Task: estimate the r²SCAN ΔSCF on r²SCAN+rVV10 geometries result for a surface Mo atom (bonded to O and 10 Mo, and to C of the adsorbate; 1.0 Å below the adsorbate-free surface's top heavy atom; one of 2 alike) beside reacted W(CO)6 (split into C5O5W (on Mo and O) and CO (on Mo)) on p(2×1)-O/Mo(110) (0.5 ML, threefold hollow) (surface coverage 0.89 nm⁻²) (remark: its lab check passed, but had no case like this; other products may be lower).
Answer: Mo 3d5/2 BE (vs. EF, one-point calibration to experiment) 228.06 eV, binding energy offset of the molybdenum 3d5/2 photoemission peak from the substrate's own peak 0.16 eV, Mo 3d5/2 core-level shift excluding final-state screening, relative to the same line of the substrate 0.22 eV and final-state contribution to the Mo 3d5/2 core-level shift relative to the substrate peak -0.06 eV

Task: estimate the PBEsol ΔSCF on r²SCAN+rVV10 geometries result for a Mo atom (bonded to 5 Cl, and to O of the surface) of intact adsorbed MoCl5 on Ru(0001), with a quarter layer of O in hcp hollows (2×2) (coverage 0.99 per nm²) (remark: its lab check passed, but had no case like this; its calibration, in a metal, may not carry over; at best metastable, as a reacted form is lower; about the mean of a spin-split line; less sure for a transition metal in a compound).
Answer: Mo 3d5/2 BE (vs. EF, one-point calibration to experiment) 228.64 eV

Q: What does r²SCAN ΔSCF on r²SCAN+rVV10 geometries give for a Mo atom (in Cl3MoO; bonded to O and 3 Cl, and to O of the surface) of reacted MoOCl4 (split into Cl3MoO (on O) and Cl (on Si)) on amorphous SiO2 with 4.1 F per nm² (coverage 0.69 per nm²) (remark: its lab check passed, but had no case like this; one small patch, and a learned potential made the glass; the surface is metastable, as it has a lower form; its calibration, in a metal, may not carry over; other products may be lower; less sure, as electrons probably drifted into a level that the hole pulls down; functionals disagree widely; less sure for a transition metal in a compound)?
A: The molybdenum 3d5/2 ionisation energy referred to the adsorbate-free surface's vacuum level after calibration against a single measured line is 239.59 eV.

Task: estimate the PBEsol ΔSCF on r²SCAN geometries result for a Mo atom (bonded to 2 O at 2.06 to 2.15 Å and 6 Mo at 2.51 to 3.19 Å; in the electrode's outer plane) in a stack of amorphous Al2O3 sandwiched between Mo(110) electrodes with 6.2 additional O atoms/nm² (remark: atoms' shifts narrowly missed their lab check; one small model of the interface; the stack has a lower, rebuilt form).
Answer: Mo 3d5/2 BE (vs. EF, calibrated to one measured line) 228.45 eV, Mo 3d core-level shift (CLS) with respect to the mean line inside the electrode 0.32 eV, initial-state Mo 3d CLS (vs. electrode interior average) 0.42 eV and final-state term of ΔEB(Mo 3d) relative to the mean EB in the electrode interior -0.10 eV